DFT results

According to r2SCAN ΔSCF on r2SCAN+rVV10 geometries, an N atom (in C9H24HfN3; bonded to 2 C and Hf; one of 3 alike) of the adsorbed product of the step Hf(NEtMe)4 → Hf(NEtMe)3* + NEtMe* on bare α-quartz SiO2(0001), closed by siloxane bridges (coverage 0.70 per nm²) (remark: its lab check passed, but had no case like this; the product may have lower forms) has a N 1s BE (vs. E_vac of the adsorbate-free surface, one-point calibration to experiment) of 403.01 eV.
According to hybrid DFT (HSE06), a Ba substitutional on Mg in ordered Mg0.5Zn0.5O (space group No. 26) (chemically ordered alloy) (remark: the host's gap may be too narrow) has a charge-state transition level (+1/0) referenced to the VBM of 0.20 eV and a donor ionization energy (+1/0) of 3.67 eV.
According to DFT (r2SCAN), an O atom (bonded to 1 In and 3 Zn; 3.63 Å from the defect) at an O vacancy (charge +2; the missing O was bonded to 1 In and 3 Zn; nearest metals Zn at 2.1 Å, Zn at 2.1 Å, In at 2.5 Å, Zn at 2.8 Å and In at 3.3 Å) in amorphous ternary oxide containing indium and zinc in a mole ratio of 1 to 3 (remark: such values missed their lab check; a learned potential made the glass) has an electric quadrupole coupling constant C_Q of the O-17 nucleus of -2.69 MHz and an EFG tensor asymmetry of 0.48.
According to DFT (r2SCAN), a Zr substitutional on Ga in gallium monophosphide (total spin moment of 1 μB in the 0 charge state and 2 μB in the -1 charge state) (remark: such energies were too low in their lab check) has a vertical emission energy for radiative electron capture at charge state 0 of 0.16 eV, a Franck-Condon photoionization energy for electron release from charge -1 of 0.30 eV, a vertical PL energy, valence band hole captured by the defect at q = -1 of 1.55 eV and a vertical optical ionization energy, hole to the valence band, initial charge state 0 of 1.68 eV.
According to B3LYP-D4/C-PCM, the reaction of H3O⁺(aq) with the GeO2 model cluster Ge(OH)3-OGe(OH)3 that hydrolyzes the Ge–O bond (+1 explicit H2O, [etchant] = 1 M, associative route) (remark: this method missed its lab check; with so few waters the barrier may be far off) has a free energy difference at 25 °C between the two points that fix the ωB97M-V barrier (upper minus lower) of 50.0 kJ mol⁻¹.
According to hybrid DFT (HSE06), a Rh substitutional on Cd in ordered Mg0.75Cd0.25Te (space group No. 215) (ordered structure, atoms exchanged with the bulk elements) (remark: a hybrid suits this metal reservoir poorly; not checked against measurements) has a defect formation energy with EF halfway between the VBM and CBM of 1.73 eV, a most stable charge state with the Fermi level at midgap of 0.00 e, a charge-state +1 formation energy (EF at the VB maximum) of 1.42 eV, a charge-state 0 formation energy (EF at the VB maximum) of 1.73 eV and a charge-state -1 formation energy (EF at the VB maximum) of 3.48 eV.
At the r2SCAN molecular dynamics level, one impact of a neutral 15 eV Ar atom on 1L-WSe2 (at normal incidence, lateral offsets 0.51 Å from Se at the top and 1.48 Å from W 1.7 Å down from the top, surface at 0 K) (remark: not checked against measurements; one trajectory, not a mean) shows a number of ruptured substrate bonds in the final configuration of 0.00.
At the rev-vdW-DF2 level, SiH2I2* → SiH2I* + I*, Co/Si-terminated CoSi(100), 2.6 acac nm⁻² precoverage (1.56 nm² cell, acac: acetylacetonate) (remark: this method missed its lab check on clean surfaces' barriers) shows an apparent activation barrier, referenced to the gas-phase reactant of -0.85 eV.
At the r2SCAN with half a core hole level, an O atom (neighbours Zn at 1.97 Å (which has 4 O), In at 2.10 Å (6 O), In at 2.19 Å (4 O), In at 2.42 Å (7 O); 3.58 Å from the defect) at an O vacancy (charge 0; the missing O was bonded to 3 In and 1 Ga; nearest metals In at 1.9 Å, In at 2.1 Å, In at 2.3 Å, Ga at 2.9 Å and Zn at 3.3 Å) in amorphous In-Ga-Zn oxide (In:Ga:Zn = 3:1:2) (1 eV broadening, energy scale calibrated to ZnO's measured peak) (remark: not checked against measurements; a learned potential made the glass) shows an O K-edge XAS peak cross-section (1st of 4 peaks) of 0.92 Mb, an O K-edge XANES peak height (absolute cross section, 2nd of 4 peaks) of 1.03 Mb, an oxygen K-edge X-ray absorption cross section at peak 3 of 4 of 0.75 Mb and an O K-edge NEXAFS peak height (absolute cross section, 4th of 4 peaks) of 0.44 Mb.
According to rev-vdW-DF2, the decomposition of surface-bound CH3CH2OH to surface-bound CH3CH2O and H on Mo(110) with 1.7 coadsorbed C6H6 per nm² (simulation cell of 1.75 nm² in the surface plane) (remark: not checked against measurements) has a reaction energy relative to isolated adsorbed species, without coadsorbate interactions of -1.68 eV.
According to ωB97X-D3(BJ), the gas-phase protolysis Ti(N(CH3)2)2Cl2 + N2H4 → Ti(N(CH3)2)2(NH2NH)Cl + HCl has a d(Ti–N) of the new bond in the first product of 1.88 angstrom, a Mayer bond order of the new Ti-N bond in the first product of 1.21, a first product's Hirshfeld charge on titanium of 0.45 e, a H-Cl distance (new bond, second product) of 1.28 angstrom and a H-Cl Mayer BO (bond formed, product 2) of 0.99.
At the DFT (r2SCAN) level, Br bound to the N vacancy in tantalum(III) nitride (space group No. 187) (Br coordinated by 6 Ta and 8 N) shows a Br vibrational energy ħω (lowest of three modes, frozen host lattice) of 40 meV, a second-lowest of the three local vibrational mode energies of Br (host atoms fixed) of 40 meV and a ħω_max of the three Br modes (fixed host) of 43 meV.